Calculated properties

Within r²SCAN, an O atom (bonded to 1 In, 1 Ga and 2 Zn; 3.06 Å from the defect) at interstitial H (charge -1; as H on metal; nearest metals Zn at 1.6 Å, Ga at 1.8 Å, Zn at 2.8 Å, Zn at 2.9 Å and Ga at 2.9 Å) in a-InGaZnO (In:Ga:Zn = 1:3:2) (remark: such values missed their lab check; a learned potential made the glass; usually not the lowest form at this charge) is found to have a quadrupole coupling C_Q of ¹⁷O of -1.56 MHz and a field-gradient asymmetry η of 0.24.

Within r²SCAN, an O atom (bonded to 4 In; 2.87 Å from the defect) at an O vacancy holding one H (charge -1; as H on metal; the missing O was bonded to 3 In; nearest metals In at 2.1 Å, In at 2.2 Å, In at 2.3 Å, In at 2.6 Å and In at 3.6 Å) in a-InGaZnO (In:Ga:Zn = 10:1:1) (remark: such values missed their lab check; a learned potential made the glass; it may ionize in a larger cell; metals trap two of the electrons, and in HSE06 such forms are almost never as stable as charge +1) is found to have a quadrupole coupling C_Q of ¹⁷O of 1.52 MHz and a field-gradient asymmetry η of 0.40.

Within r²SCAN, an O atom (bonded to 1 Ga and 3 Zn; 3.99 Å from the defect) at an O vacancy holding two H (charge +2; as one H on metal and a hydroxyl; the missing O was bonded to 1 In, 1 Ga and 2 Zn; nearest metals Ga at 1.9 Å, Zn at 2.0 Å, Zn at 2.2 Å, In at 3.1 Å and Ga at 3.5 Å) in a-InGaZnO (In:Ga:Zn = 1:3:6) (remark: such values missed their lab check; a learned potential made the glass) is found to have a quadrupole coupling C_Q of ¹⁷O of 3.23 MHz and a field-gradient asymmetry η of 0.42.

An O atom (bonded to 2 In and 1 Ga; 2.95 Å from the defect) at an O vacancy holding two H (charge +2; as one H on metal and a hydroxyl; the missing O was bonded to 4 In; nearest metals In at 2.0 Å, In at 2.3 Å, In at 2.4 Å, In at 2.7 Å and In at 3.6 Å) in a-InGaZnO (In:Ga:Zn = 2:1:1) was studied in r²SCAN (remark: such values missed their lab check; a learned potential made the glass), where its quadrupole coupling C_Q of ¹⁷O equals 5.85 MHz and its field-gradient asymmetry η equals 0.54.

An O atom (bonded to 1 In and 2 Ga; 2.86 Å from the defect) at interstitial H (charge -1; as a hydroxyl; nearest metals Ga at 2.4 Å, Zn at 2.7 Å, Ga at 2.8 Å, Zn at 2.8 Å and Zn at 3.0 Å) in a-InGaZnO (In:Ga:Zn = 3:1:1) was studied in HSE06 on r2SCAN geometries (remark: such values missed their lab check; a learned potential made the glass; it may ionize in a larger cell; metals trap two of the electrons, and in HSE06 such forms are almost never as stable as charge +1; includes a lasting rearrangement of the glass), where its quadrupole coupling C_Q of ¹⁷O equals 5.98 MHz.

An O atom (bonded to 3 In; 2.97 Å from the defect) at an O vacancy (charge +2; the missing O was bonded to 4 In; nearest metals In at 2.5 Å, In at 2.6 Å, In at 2.6 Å, In at 2.8 Å and In at 3.3 Å) in In2O3 (amorphous) was studied in HSE06 on r2SCAN geometries (remark: such values missed their lab check; a learned potential made the glass), where its quadrupole coupling C_Q of ¹⁷O equals 3.74 MHz.

An O atom (bonded to 2 In and 1 Zn at 1.92 to 2.14 Å) in a-InGaZnO4 at a low density of 5.24 g/cm³ (defect-free, melt-quenched sample 7) was studied in r2SCAN with semicore states (remark: such values missed their lab check; a learned potential made the glass), where its quadrupole coupling C_Q of ¹⁷O equals 4.43 MHz.

An O atom (bonded to 1 In and 3 Zn; 2.84 Å from the defect) at an O vacancy (charge +2; the missing O was bonded to 1 In, 1 Ga and 2 Zn; nearest metals Zn at 1.8 Å, In at 2.1 Å, Zn at 2.5 Å, Ga at 2.7 Å and Zn at 3.1 Å) in amorphous In-Ga-Zn oxide (In:Ga:Zn = 2:1:3) was studied in r²SCAN (remark: such values missed their lab check; a learned potential made the glass; includes a lasting rearrangement of the glass), where its quadrupole coupling C_Q of ¹⁷O equals -4.10 MHz and its field-gradient asymmetry η equals 0.58.

An O atom (bonded to 1 In, 2 Ga and 1 Zn; 2.92 Å from the defect) at an O vacancy (charge 0; the missing O was bonded to 3 Ga; nearest metals Ga at 1.5 Å, Ga at 1.7 Å, Ga at 2.6 Å, Ga at 3.4 Å and Zn at 3.4 Å) in a-InGaZnO (In:Ga:Zn = 1:2:1) was studied in HSE06 on r2SCAN geometries (remark: such values missed their lab check; a learned potential made the glass), where its quadrupole coupling C_Q of ¹⁷O equals -2.15 MHz.

Within HSE06 on r2SCAN geometries, an O atom (bonded to 2 In and 1 Zn; 3.48 Å from the defect) at an O vacancy (charge 0; the missing O was bonded to 1 In and 3 Zn; nearest metals In at 1.7 Å, Zn at 2.0 Å, Zn at 2.3 Å, Zn at 2.5 Å and Zn at 3.4 Å) in a-InGaZnO (In:Ga:Zn = 3:1:2) (remark: such values missed their lab check; a learned potential made the glass; it may ionize in a larger cell) is found to have a quadrupole coupling C_Q of ¹⁷O of 5.88 MHz.

An O atom (bonded to 3 Zn; 3.13 Å from the defect) at interstitial H (charge -1; as H on metal; nearest metals Ga at 1.6 Å, Zn at 2.0 Å, Zn at 2.8 Å, Zn at 2.9 Å and Zn at 3.1 Å) in amorphous Ga-Zn mixed oxide with a molar Ga-to-Zn ratio of 1:5 was studied in r²SCAN (remark: such values missed their lab check; a learned potential made the glass; usually not the lowest form at this charge; includes a lasting rearrangement of the glass), where its quadrupole coupling C_Q of ¹⁷O equals 4.46 MHz and its field-gradient asymmetry η equals 0.47.

An O atom (bonded to 3 In and 1 Zn; 2.61 Å from the defect) at an O vacancy (charge 0; the missing O was bonded to 3 In and 1 Zn; nearest metals In at 1.7 Å, Zn at 1.8 Å, In at 2.2 Å, In at 3.0 Å and In at 3.3 Å) in amorphous In-Zn oxide (In:Zn = 2:1) was studied in r²SCAN (remark: such values missed their lab check; a learned potential made the glass; it may ionize in a larger cell), where its quadrupole coupling C_Q of ¹⁷O equals 1.86 MHz and its field-gradient asymmetry η equals 0.65.

An O atom (bonded to 1 Ga and 2 Zn; to 1 In, 1 Ga and 2 Zn without the defect; 3.54 Å from the defect) at an O vacancy (charge +2; the missing O was bonded to 3 In and 1 Zn; nearest metals In at 2.1 Å, In at 2.2 Å, Zn at 2.4 Å, In at 2.8 Å and Zn at 3.5 Å) in a-InGaZnO (In:Ga:Zn = 1:1:2) was studied in HSE06 on r2SCAN geometries (remark: such values missed their lab check; a learned potential made the glass; includes a lasting rearrangement of the glass), where its quadrupole coupling C_Q of ¹⁷O equals 4.81 MHz.

Within LAK on r2SCAN geometries, an O atom (bonded to 1 In and 2 Ga; 3.07 Å from the defect) at an O vacancy holding two H (charge 0; as two H on metals; the missing O was bonded to 4 Ga; nearest metals Ga at 1.6 Å, Ga at 2.1 Å, Ga at 2.3 Å, Ga at 2.3 Å and Ga at 3.2 Å) in amorphous In-Ga oxide (In:Ga = 1:2) (remark: such values missed their lab check; a learned potential made the glass) is found to have a quadrupole coupling C_Q of ¹⁷O of 4.89 MHz.

Within LAK on r2SCAN geometries, an O atom (of a hydroxyl; neighbours Zn at 2.00 Å (which has 4 O), Zn at 2.03 Å (4 O), Zn at 2.08 Å (6 O); H at 1.002 Å; 1.0 Å from the defect) at interstitial H (charge +1; as a hydroxyl; nearest metals Zn at 2.4 Å, Zn at 2.4 Å, Zn at 2.5 Å, Zn at 2.7 Å and Zn at 2.8 Å) in a-InGaZnO (In:Ga:Zn = 1:1:4) (remark: such values missed their lab check; a learned potential made the glass) is found to have a quadrupole coupling C_Q of ¹⁷O of -4.79 MHz and a field-gradient asymmetry η of 0.27.

Within r²SCAN, an O atom (bonded to 4 In; 3.14 Å from the defect) at interstitial H (charge -1; as a hydroxyl; nearest metals Zn at 2.7 Å, In at 2.7 Å, In at 2.8 Å, Zn at 2.8 Å and In at 3.0 Å) in amorphous In-Zn mixed oxide with a molar In-to-Zn ratio of 1:1 (remark: such values missed their lab check; a learned potential made the glass; it may ionize in a larger cell; metals trap two of the electrons, and in HSE06 such forms are almost never as stable as charge +1; includes a lasting rearrangement of the glass) is found to have a quadrupole coupling C_Q of ¹⁷O of -0.95 MHz and a field-gradient asymmetry η of 0.46.

An O atom (bonded to 3 Ga at 1.87 to 1.88 Å) in amorphous Ga2O3 (defect-free, quenched sample 2) was studied in r2SCAN with semicore states (remark: such values missed their lab check; a learned potential made the glass), where its quadrupole coupling C_Q of ¹⁷O equals 5.68 MHz.

Within r²SCAN, an O atom (bonded to 4 Zn; 3.15 Å from the defect) at an O vacancy holding two H (charge +2; as one H on metal and a hydroxyl; the missing O was bonded to 2 Ga and 1 Zn; nearest metals Ga at 1.8 Å, Ga at 1.9 Å, Zn at 2.3 Å, Zn at 2.7 Å and Zn at 3.6 Å) in amorphous Ga-Zn oxide (Ga:Zn = 1:2) (remark: such values missed their lab check; a learned potential made the glass) is found to have a quadrupole coupling C_Q of ¹⁷O of -1.94 MHz and a field-gradient asymmetry η of 0.66.

An O atom (bonded to 2 In, 1 Ga and 1 Zn at 1.88 to 2.21 Å) in a-InGaZnO (In:Ga:Zn = 2:3:1) (defect-free, melt-quenched sample 2) was studied in LAK on r2SCAN geometries (remark: such values missed their lab check; a learned potential made the glass), where its quadrupole coupling C_Q of ¹⁷O equals 2.36 MHz.

Within r²SCAN, an O atom (bonded to 1 In and 3 Zn; 3.15 Å from the defect) at interstitial H (charge -1; as H on metal; nearest metals Zn at 1.6 Å, Zn at 1.7 Å, Zn at 2.4 Å, Zn at 2.6 Å and Zn at 3.1 Å) in amorphous In-Zn mixed oxide with a molar In-to-Zn ratio of 1:5 (remark: such values missed their lab check; a learned potential made the glass; usually not the lowest form at this charge) is found to have a quadrupole coupling C_Q of ¹⁷O of 2.23 MHz and a field-gradient asymmetry η of 0.48.

Within HSE06 on r2SCAN geometries, an O atom (bonded to 1 Ga and 3 Zn; 3.29 Å from the defect) at an O vacancy (charge +2; the missing O was bonded to 1 In, 1 Ga and 2 Zn; nearest metals In at 2.3 Å, Zn at 2.4 Å, Zn at 2.5 Å, Ga at 3.1 Å and Zn at 3.2 Å) in amorphous In-Ga-Zn oxide (In:Ga:Zn = 4:1:1) (remark: such values missed their lab check; a learned potential made the glass; includes a lasting rearrangement of the glass) is found to have a quadrupole coupling C_Q of ¹⁷O of 2.29 MHz.

Within r²SCAN, an O atom (bonded to 2 In and 2 Ga at 1.92 to 2.18 Å) in a-InGaZnO (In:Ga:Zn = 4:2:3) (defect-free, melt-quenched sample 1) (remark: such values missed their lab check; a learned potential made the glass) is found to have a quadrupole coupling C_Q of ¹⁷O of 2.84 MHz and a field-gradient asymmetry η of 0.88.

Within r²SCAN, an O atom (bonded to 3 In and 1 Ga; 2.77 Å from the defect) at an O vacancy (charge 0; the missing O was bonded to 4 In; nearest metals In at 1.8 Å, In at 2.2 Å, In at 2.3 Å, In at 2.4 Å and Ga at 3.6 Å) in amorphous In-Ga mixed oxide with a molar In-to-Ga ratio of 3:1 (remark: such values missed their lab check; a learned potential made the glass) is found to have a quadrupole coupling C_Q of ¹⁷O of -3.15 MHz and a field-gradient asymmetry η of 0.70.

An O atom (bonded to 3 In; 3.71 Å from the defect) at interstitial H (charge -1; as a hydroxyl; nearest metals In at 2.4 Å, In at 2.6 Å, In at 2.6 Å, In at 2.9 Å and In at 3.0 Å) in amorphous In-Zn mixed oxide with a molar In-to-Zn ratio of 5:1 was studied in r²SCAN (remark: such values missed their lab check; a learned potential made the glass; it may ionize in a larger cell; metals trap two of the electrons, and in HSE06 such forms are almost never as stable as charge +1; includes a lasting rearrangement of the glass), where its quadrupole coupling C_Q of ¹⁷O equals 5.48 MHz and its field-gradient asymmetry η equals 0.15.